Calculated properties

Task: estimate the DFT (PBEsol) result for W2Co3Al (Cmmm) (-1.2% biaxial strain in the (001) plane).
Answer: density of states within about 0.2 eV of the Fermi level 0.787 states/eV per atom, energy relative to the unstrained cell 5.110 meV/atom and mean in-plane stress, positive in tension -5.431 GPa

Task: estimate the hybrid DFT (HSE06) result for Au2YSi2 (No. 139) (+4.5% shear strain between [110] and [001]).
Answer: density of states within about 0.2 eV of the Fermi level 0.195 states/eV per atom, energy relative to the unstrained cell 8.362 meV/atom and shear stress 3.223 GPa

Task: estimate the optB88-vdW result for NiMo (No. 51).
Answer: density of states within about 0.2 eV of the Fermi level 0.928 states/eV per atom

Task: estimate the vdW-DF2 result for Cu2YLaSi2 (No. 164).
Answer: density of states within about 0.2 eV of the Fermi level 0.355 states/eV per atom

Task: estimate the MS2 result for SnGe4C (No. 119) (+0.75% biaxial strain in the (001) plane) (remark: doubtful: the average over energy may be far from the value at the Fermi level itself, and can even change the other way).
Answer: density of states within about 0.2 eV of the Fermi level 0.177 states/eV per atom

Task: estimate the DFT (PBEsol) result for MoSrF6 (No. 148).
Answer: density of states within about 0.2 eV of the Fermi level 0.961 states/eV per atom, spin polarisation near the Fermi level 100 %, shear modulus (Hill average) 17.76 GPa, Young's modulus (Hill average) 46.79 GPa, elastic constant C11 67.49 GPa and elastic constant C12 20.01 GPa

Task: estimate the WC result for AgNiTe (No. 216).
Answer: density of states within about 0.2 eV of the Fermi level 0.563 states/eV per atom and mean Fermi velocity 5.500 10⁵ m/s

Q: What does rMS-RPBEl give for Cu2BaAs2 (No. 129) (+3.6% shear strain between [001] and [100])?
A: The density of states within about 0.2 eV of the Fermi level is 0.380 states/eV per atom, the energy relative to the unstrained cell is 4.770 meV/atom and the shear stress is 2.125 GPa.

Task: estimate the hybrid DFT (HSE06) result for Ba2CuNiGe6 (Amm2) (at 4 GPa).
Answer: density of states within about 0.2 eV of the Fermi level 0.264 states/eV per atom

Task: estimate the hybrid DFT (HSE06) result for Ag2InSb (No. 47).
Answer: density of states within about 0.2 eV of the Fermi level 0.342 states/eV per atom

Task: estimate the DFT (r2SCAN) result for VW3C4 (No. 38).
Answer: density of states within about 0.2 eV of the Fermi level 0.447 states/eV per atom

Q: What does r2SCAN+rVV10 give for Nb2MoCo (P4/mmm)?
A: The density of states within about 0.2 eV of the Fermi level is 0.583 states/eV per atom, the mean Fermi velocity is 3.904 10⁵ m/s, the spin polarisation near the Fermi level is 51.30 % and the largest spin moment on one atom is 1.599 μB.

Task: estimate the SG4 result for Cu2Mg2Ba (No. 139) (-1.5% uniaxial strain along [001]).
Answer: density of states within about 0.2 eV of the Fermi level 0.583 states/eV per atom and uniaxial stress, positive in tension -0.472 GPa

Task: estimate the WC result for BaTeSe2 (No. 99) (+1% biaxial strain in the (001) plane) (remark: doubtful: the k-points may have missed a band edge, or a crossing of bands).
Answer: density of states within about 0.2 eV of the Fermi level 0.065 states/eV per atom

Q: What does DFT (PBEsol) give for RuSi2Al6 (No. 189) (on the lattice of RuGa2Al6) (remark: doubtful)?
A: The density of states within about 0.2 eV of the Fermi level is 0.407 states/eV per atom.

Q: What does TPSS give for InHf2C MAX phase?
A: The density of states within about 0.2 eV of the Fermi level is 0.244 states/eV per atom.